V2FePt5 (Cmmm)
functional: SCAN+rVV10
remark: doubtful: it includes the strain energy of another functional's geometry
energy of mixing from VPt3 and VFe3 in the I4/mmm structure: -142.8 meV/atom